DFT results

compound & space group & case & method & density of states within about 0.4 eV of the Fermi energy [states/eV per atom] \\
\hline
tetragonal Al₄ScTi₂ & I4/mmm, no. 139 & Hᵢ⁰ center, 28-atom cell & vdW-DF2 & 0.853 \\
α-Ta2C & P-3m1 & Cr substituting for Ta, 1 in 18 & PBEsol & 0.345 \\
rhombohedral Mo₃N₆NbTi₂ & R3, no. 146 & As_N center (site 1 of 2), 1 in 24 & HSE06 & 0.250 \\
Cr3Si-type GeV₃ & - & As_Ge center, 1 in 8 & HSE12s & 0.837 \\